First-principles data

Si$_{0.5}$Ge$_{0.5}$(100)-(2×1) slab whose dimer atoms each carry one H, reaction Si-H* + Si2Cl6 → Si-Si(SiCl3)Cl2* + HCl (ligand exchange on a hydrogen-ended surface; SiCl3 = trichlorosilyl), cell cross-section 1.22 nm² parallel to the surface by r2SCAN+rVV10 (remark: one random arrangement of the alloy) -> Si-Si internuclear distance across the new bond in the optimized product structure 2.34 angstrom